wurtzite-type AlN with chromium substituted on 41.7% of the cation sites, zero external stress, single Al28Cr20N48 SQS cell, concerted ferroelectric switching via layered hexagonal geometry | r²SCAN (remark: not checked against measurements; an electronic state is unsure; a structure has almost no gap, so the k-mesh may be too coarse) | transition-state energy for polarization switching, relative to the initial polar state: 26.8 meV per formula unit | energy offset of the reversed-polarization state from the starting state, without dopant migration: -3.1 meV per formula unit
reaction AlCpI* → AlI* + (Cp)* on Al/Rh-terminated RhAl(110) | r²SCAN+rVV10//rev-vdW-DF2 (remark: the same calculation in rev-vdW-DF2 missed its lab check) | intrinsic activation energy of the surface step, from the adsorbed reactant: 0.37 eV
the aqueous cleavage of the Si-F bond of Si(OH)3-F by water (helped by HF), 3 further explicit waters, etchant at 1 mol/L, associative path | ωB97M-V/SMD//B3LYP-D4 (remark: this method missed its lab check; the change with temperature is unreliable) | ΔG‡(80 °C, largest rise from reactants or any earlier minimum): 87.2 kJ mol⁻¹ | log₁₀(k_TST/s⁻¹) per bond (80 °C, [etchant] = 1 M): 0.0
gas-phase dissociative ionization e⁻ + Zn(CH2SiMe3)Cl → ZnCl⁺ + CH2SiMe3 + 2 e⁻ | ωB97M-V//ωB97X-D3(BJ) (remark: not checked against measurements) | E_th (thermochemical, 0 K): 12.13 eV
surface reaction CH3OH* + Cl* ⟶ CH3O* + HCl* on the Rh(111) slab | RPBE//rev-vdW-DF2 (remark: only an estimate, as no saddle converged) | activation barrier from reactants adsorbed at infinite separation: 1.51 eV
amorphous InGaZnO_x (In/Ga/Zn molar ratio 1/2/1), In atom (with a share of the trapped electrons; neighbours O at 2.06, 2.07, 2.26 and 2.32 Å; nearest metal In at 2.92 Å; 5.35 Å from the defect) at interstitial H (charge -1; as a hydroxyl; nearest metals In at 2.5 Å, In at 2.6 Å, In at 2.6 Å, Ga at 2.9 Å and In at 3.0 Å) | LAK ΔSCF on r²SCAN geometries (remark: not checked against measurements; a learned potential made the glass; it may ionize in a larger cell; metals trap two of the electrons, and in HSE06 such forms are almost never as stable as charge +1; includes a lasting rearrangement of the glass; without the cell's charged background, about 0.2 eV higher per unit of positive charge) | In 3d chemical shift in binding energy, referenced to the average of all In sites in the defect-free film: -0.29 eV
amorphous InGaZnO_x (In/Ga/Zn molar ratio 1/3/6), Ga atom (bonded to 4 O at 1.83 to 1.99 Å), melt-quench model no. 3, without defects | r²SCAN with semicore states (remark: such values missed their lab check; a learned potential made the glass) | ⁷¹Ga QCC (C_Q): 25.9 MHz
V_O defect in amorphous Ga-Zn oxide, Ga/Zn = 1/5, number of atoms: 150, sample index: 7 | HISS (remark: a learned potential made the glass; not checked against measurements; corrected for the glass's own relaxation) | CTL (+2/0) depth from the CBM, most stable site at each charge: 0.10 eV
the gas-phase reaction BMe2(OMe) → BMe(OMe) + Me | PBE0-D3(BJ) (remark: not checked against measurements) | bond dissociation enthalpy (BDE) at 298 K: 417.2 kJ mol⁻¹ | reaction entropy change at 298 K, 1 bar: 163 J/(mol K)
gas-phase reaction Hf(MeCp)Et3 → Hf(MeCp)Et2 + Et | CCSD(T)//PBE0-D3(BJ) (remark: not checked against measurements) | bond dissociation enthalpy (BDE) at 298 K: 305.1 kJ mol⁻¹
H⁻ production by DEA to gas-phase AsH2(NCO) with AsH(NCO) as the neutral fragment | r²SCAN-D4//ωB97X-D3(BJ) (remark: not checked against measurements) | E_th (thermochemical, 0 K): 2.15 eV
amorphous In-Ga-Zn oxide (In:Ga:Zn = 3:1:2), In atom (bonded to 6 O; 3.81 Å from the defect) at interstitial H (charge -1; as a hydroxyl; nearest metals In at 2.6 Å, In at 2.6 Å, Ga at 2.7 Å, Zn at 2.8 Å and In at 3.1 Å) | HSE06 on r²SCAN geometries (remark: such values missed their lab check, which had only other elements; a learned potential made the glass; it may ionize in a larger cell; metals trap two of the electrons, and in HSE06 such forms are almost never as stable as charge +1) | C_Q(¹¹⁵In): 284 MHz
elementary step Ti(cyclo-CCHCHCHCH)Cl3* → TiCl3* + cyclo-CCHCHCHCH* on TiN(100) (N/Ti-terminated) | RPBE//rev-vdW-DF2 (remark: close to its periodic image, so may depend on the cell's size) | intrinsic activation energy of the surface step, from the adsorbed reactant: 1.92 eV
TaO2 + F⁺ + 2e⁻ channel in the electron ionization of gas-phase TaO2F | PBE0-D3(BJ)//ωB97X-D3(BJ) (remark: not checked against measurements) | E_th (thermochemical, 0 K): 23.25 eV
adsorbate-free Ru(0001), O atom (in C5H7O2; bonded to C, and to Ru of the surface; O-C 1.25 Å, O-surface Ru 2.13 Å) of the adsorbed product of the step Cu(acac)2 → Cu(acac)* + acac*, coverage 0.99 × 10¹⁴ cm⁻² | PBEsol ΔSCF on r²SCAN+rVV10 geometries (remark: its lab check passed, but had no case like this; the product may have lower forms) | O 1s core-level binding energy relative to E_F (calibrated against one experimental peak): 531.37 eV
bare Si(100), with buckled dimers (p(2×2)), surface Si atom (bonded to 3 Si, and to C of the adsorbate; 0.4 Å below the adsorbate-free surface's top heavy atom) beside intact adsorbed hexafluoroacetylacetone (enol), coverage 0.85 per nm² | r²SCAN+rVV10 | shortest Si-Si bond distance: 2.34 Å | longest Si–Si bond length: 2.37 Å | Si–C(ads) bond length: 1.95 Å
model SiOCH: methylated a-SiO2, 2.8 Si-CH3 nm⁻², 1.4 OH nm⁻², MoO2Cl2 adsorbed on a full inhibitor layer of acetylacetone (enol) (bound by Hacac + OH* → C5H7O2* + H2O; 0.7 per nm²), cell footprint 1.45 nm² | rev-vdW-DF2//r²SCAN+rVV10 (remark: not checked against measurements; one patch of a glass that a learned potential made; the slab may have a lower form) | E_ads of the molecule (negative = bound): -0.40 eV
surface reaction Ni(CH3N(CH2)CH2CH2N(CH3)CH3)Cl2(ads) → NiCl2(ads) + CH3N(CH2)CH2CH2N(CH3)CH3(ads) on NiAl(110) with mixed Al/Ni termination | r²SCAN+rVV10//rev-vdW-DF2 (remark: the same calculation in rev-vdW-DF2 missed its lab check; the barrier may be far too high, as the path may not begin at the reactant's lowest pose) | intrinsic activation energy of the surface step, from the adsorbed reactant: 0.70 eV
rearranged form of amorphous Si3N4 with F and NH, after replacing 1.7 N per nm² by 3 F each, reaction N(surface) + 3 HF(g) → 3 F(surface) + NH3(g), simulation cell with a 1.16 nm² cross-section parallel to the surface | r²SCAN+rVV10 (remark: not checked against measurements; a rebuilt layer, which a real surface needn't reach; its edge-sharing tetrahedra may be unusually reactive; one patch of a glass that a learned potential made) | integral reaction energy at this coverage, averaged from zero coverage: -4.38 eV | average ΔE of reaction over the coverage range from 0.9 per nm² to the present coverage: -3.98 eV
CH3CCH3* → CH3CCH2* + H* on the Si-terminated tetragonal WSi2(112) surface | rev-vdW-DF2 | C-H bond length in the transition state (breaking bond): 1.44 Å | imaginary frequency of the transition state (magnitude, rigid slab): 1018 cm^-1 | Q_ads^TS (Bader, net): -0.83 e | ZPE correction to E_a,fwd: -0.17 eV
single O atom inserted into amorphous Ru50Ta50, in one cell, at the most stable site, with nearby atoms Ta 2.10, Ta 2.11, Ta 2.11, Ta 2.12, Ru 2.39 Å away, without zero-point energy | RPBE on rescaled r²SCAN geometries (remark: not checked against measurements; a learned potential made the glass) | solution energy E_sol at the lowest-energy site (per atom, referenced to triplet O2 gas): -2.68 eV
amorphous SiOCN with 11 at.% H (Si40O40N18C10H14 model), reaction Si-C + H2 → Si-H + H-C of one molecule with one Si-C bond, at one 1.99 Å bond picked for a low transition state, with the attacked Si bonded to 2 O, 1 N and 1 C, and the leaving C to 4 Si at angles of 101°, 109° and 119° to the bond, with the molecule beside it, before it reacts | r²SCAN+rVV10 (remark: the glass is a bond-switching model) | Bader charge on the attacked Si atom: 3.05 e | q_Bader(leaving C): -2.66 e | partial charge (Bader) on the attacking H of the molecule: -0.02 e | Bader charge on the transferred H atom: 0.03 e
orthorhombic Al2NiSc (space group Cmcm, no. 63) | PBEsol (remark: not checked against measurements) | ballistic conductance per unit area across the (001) plane: 0.354 ×10¹⁵ S/m² | ballistic conductance per unit area across the (100) plane: 0.560 ×10¹⁵ S/m² | ballistic conductance per unit area across the (010) plane: 0.424 ×10¹⁵ S/m² | ballistic conductance per unit area across the (110) plane: 0.564 ×10¹⁵ S/m² | ballistic conductance per unit area across the (101) plane: 0.514 ×10¹⁵ S/m² | ballistic conductance per unit area across the (011) plane: 0.408 ×10¹⁵ S/m²
gaseous IF4, name: iodine tetrafluoride | r²SCAN-D4//ωB97X-D3(BJ) (remark: not checked against measurements) | IE_v: 11.18 eV | adiabatic ionization potential: 9.78 eV | EA_v: 3.10 eV | adiabatic electron affinity: 4.50 eV | negative-ion vertical detachment energy: 4.79 eV
aqueous half-reaction [MoO(OH)2(H2O)3]⁺ + e⁻ ⇌ [Mo(OH)4(H2O)2] | PBE0-D3(BJ)/SMD//B3LYP-D4 with 12 explicit outer waters (remark: the method's mean absolute error on like measurements is 0.19 V) | standard reduction potential on the SHE scale: -0.38 V
amorphous gallium zinc oxide (Ga:Zn = 2:1 in atomic ratio) with interstitial hydrogen, structure 1, 168 atoms per cell, E_F = E_C, μ = ½E(H2) | HSE06 (relaxed in HSE06) (remark: a learned potential made the glass; not checked against measurements) | lowest defect formation energy over all sites, charge state +1: -0.20 eV | formation energy at the most stable site in charge state -1 (hydride only at charge -1): -0.06 eV
wurtzite-type GaN with yttrium substituted on 25% of the cation sites, zero stress, one Ga36Y12N48 special quasirandom structure (SQS) | LDA (remark: not checked against measurements) | a-axis lattice parameter: 3.312 Å | cell parameter c: 5.221 Å
a-InGaZnO4, O atom (bonded to 1 In, 1 Ga and 1 Zn; 2.73 Å from the defect) at an O vacancy holding two H (charge +2; as one H on metal and a hydroxyl; the missing O was bonded to 3 In and 1 Zn; nearest metals In at 1.8 Å, Zn at 2.0 Å, In at 2.4 Å, In at 2.6 Å and Ga at 3.5 Å) | HSE06 on r²SCAN geometries (remark: such values missed their lab check; a learned potential made the glass; includes a lasting rearrangement of the glass) | ¹⁷O C_Q: 4.57 MHz
rutile TiO2 with 1 Sn for Ti in 8 formula units, (110) film at +2% biaxial strain, space group Cm, the ideal rutile cell's axes a ≤ b, single domain at 0 K and fixed strain | LDA (remark: the same calculation in r2SCAN+rVV10 missed its lab check; the cell is polar, so this may be a frozen ferroelectric's response; undoped rutile TiO2 comes out much too soft) | Tr(ε_static)/3: 216 | static out-of-plane permittivity: 86.9 | static dielectric constant along a: 143 | static permittivity in the b direction: 143 | static permittivity ε_c: 360
reaction 7/2 [Al(N(CH3)2)3]2(g) + TiF4(g) → Al3Ti(s) + 4 Al(N(CH3)2)2F(g) + 13 CH3NCH2(g) + 13/2 H2(g) | ωB97M-V with measured sublimation enthalpies and rev-vdW-DF2's formation energy of the solid (remark: this method missed its lab check) | heat of reaction at 298 K (ΔH): 23.61 eV
fluorinated α-Al2O3(0001) with 10.2 F/nm², reaction Al* + CO(g) → Al(CO)* at a top Al atom (originally bonded to 3 F and 3 O), 1.37 nm² supercell with the surface rebuilt | rev-vdW-DF2//r²SCAN+rVV10 (remark: not checked against measurements; the starting site has a lower form; the surface has many rebuilt forms, and lower ones may exist) | energy of reaction for ligand uptake: -0.80 eV
reaction CHC* → CH* + C* on Si-terminated HfSi(210) (axes b < c < a) | r²SCAN+rVV10//rev-vdW-DF2 (remark: not checked against measurements; the surface itself rearranges) | reaction energy E_rxn, non-interacting separate adsorbates: 0.58 eV